Calculated properties

TaN [P-6m2], WC-type structure, in shear on (11-20) along [0001], other stresses relaxed; r2SCAN (remark: past the first instability in r2SCAN); d(Ta–N) of the most stretched bond at shear strain γ = 17.5%: 2.443 Å; d(Ta–N) of the most stretched bond at shear strain γ = 21%: 2.495 Å; d(Ta–N) of the most stretched bond at shear strain γ = 24.5%: 2.549 Å; d(Ta–N) of the most stretched bond at shear strain γ = 28%: 2.603 Å